DFT results

r²SCAN gives Co2Ir5Zn (space group P-6m2) a density ρ of 17.65 g/cm3, an energy above the lowest-energy combination of other phases of 47 meV per atom, an energy of cohesion of 5.83 eV/atom and a D(EF) of 0.67 per eV per atom.